| crystal | case | method | remark | cation layer 1 effective coordination number (layers numbered from the +P face) | cation layer 2 effective coordination number (layers numbered from the +P face) | cation layer 3 effective coordination number (layers numbered from the +P face) | cation layer 4 effective coordination number (layers numbered from the +P face) | cation layer 5 effective coordination number (layers numbered from the +P face) | cation layer 6 effective coordination number (layers numbered from the +P face) |
|---|---|---|---|---|---|---|---|---|---|
| a free-standing (101) film of 8 cation layers cut from polar orthorhombic (Pca21) HfO2 | polar axis c, with 3 H2O taken up on each face and 1 × (H⁺ taken off on the positive face and H⁺ added on the negative face) per 36 Å² cell | r2SCAN+rVV10 | not checked against measurements | 6.2 | 7.2 | 6.8 | 6.8 | 6.8 | 6.8 |